Simulation summary

Q: What does optB88-vdW//rev-vdW-DF2 give for SiH2Cl on Si-terminated tetragonal MoSi2(112) with 19.4 preadsorbed Mo atoms per nm² (lateral cell area: 1.24 nm²) (remark: the same calculation in rev-vdW-DF2 missed its lab check on clean surfaces; an adsorbed state may be short-lived)?
A: The formation energy (against SiH4(g), HCl(g) and H2(g)) is -3.13 eV.

Q: What does DD-PBE0 give for the Cl dopant at the O site of amorphous In-Ga-O with cation ratio In:Ga = 1:1 (in place of an O atom that was bonded to Ga at 1.84 and 1.84 Å and In at 2.18 Å, Fermi level at the bottom of the conduction band, with 1/2 Cl2 and 1/2 O2 as references) (remark: a learned potential made the glass; not checked against measurements; one site in one model; the ion has left its site, so it's more like an interstitial near a neutral vacancy)?
A: The formation energy (charge -1) is 3.12 eV.

Task: estimate the rev-vdW-DF2 result for CCC adsorbed on Mo(110) (remark: this method missed its lab check).
Answer: formation energy (against CH4(g) and H2(g)) 3.25 eV

Task: estimate the rev-vdW-DF2 result for atomic H coadsorbed with Cp on Rh(111) (Cp preadsorbed at 1.9 per nm²) (lateral cell area: 1.57 nm²) (remark: this method missed its lab check on clean surfaces).
Answer: formation energy (against H2(g)) -0.50 eV

Task: estimate the r2SCAN+rVV10//rev-vdW-DF2 result for the Ni(CH2CHCH) adsorbate on Ni(111) (remark: the same calculation in rev-vdW-DF2 missed its lab check).
Answer: formation energy (against Ni(s), CH4(g) and H2(g)) 3.89 eV

Task: estimate the optB88-vdW//rev-vdW-DF2 result for atomic hydrogen on the aluminum/nickel-terminated NiAl(110) surface precovered with iodine at 3.2 atoms/nm² (lateral cell area: 0.94 nm²) (remark: the same calculation in rev-vdW-DF2 missed its lab check on clean surfaces).
Answer: formation energy (against H2(g)) -0.25 eV and change in adsorption energy from the clean surface (positive if weaker) 0.00 eV

Task: estimate the RPBE//rev-vdW-DF2 result for cyclo[CH2CH2CHCHCH] adsorbed on Si-terminated HfSi(210) (axes b < c < a) (remark: the same calculation in rev-vdW-DF2 missed its lab check).
Answer: formation energy (against CH4(g) and H2(g)) 6.25 eV

Q: What does HSE06 give for an O vacancy near the interface of amorphous HfO2 on amorphous InGa3Zn2O8 (2.0 Å into the amorphous HfO2 from interface 2, at a site bonded to 3 Hf, Fermi level at the VBM of amorphous InGa3Zn2O8, against O2 molecules) (remark: one site in one model; a charge may be bound only by the small cell; not checked against measurements)?
A: The formation energy (charge 0) is 6.25 eV.

Task: estimate the DD-PBE0 result for one added water molecule (whole or as two hydroxyls) in amorphous In-Ga-Zn oxide (In:Ga:Zn = 2:3:1) (at a site beside a void where it rests at charge 0 as two hydroxyls, with O bonded to Ga at 2.03 Å, In at 2.29 Å, In at 2.57 Å, and O bonded to Zn at 2.08 Å, In at 2.16 Å, Ga at 2.28 Å, Fermi level at the conduction band minimum, against water vapour) (remark: a learned potential made the glass; not checked against measurements, and a related check on crystals missed; without dispersion; one site in one model).
Answer: formation energy (charge 0) -0.68 eV

Task: estimate the optB88-vdW//rev-vdW-DF2 result for Ir(PF3)3 adspecies on the Si-terminated (011) surface of IrSi (cell axes b < a < c) (remark: the same calculation in rev-vdW-DF2 missed its lab check).
Answer: formation energy (against Ir(s), HF(g), PH3(g) and H2(g)) -8.18 eV

Task: estimate the HSE06 result for hydrogen interstitial (H_i) in amorphous In-Ga oxide with In:Ga = 1:2 (mean over 9 sites with 1 In + 1 Ga around the site, Fermi level at the conduction band minimum, against ½H2) (remark: a learned potential made the glass; not checked against measurements).
Answer: formation energy (charge -1, counting only the hydride at -1) 0.98 eV

Q: What does optB88-vdW//rev-vdW-DF2 give for adsorbed Nb(CH3)2Cl on Si-terminated NbSi2(10-12) (remark: the same calculation in rev-vdW-DF2 missed its lab check; the surface itself rearranges)?
A: The formation energy (against Nb(s), CH4(g), HCl(g) and H2(g)) is -0.88 eV.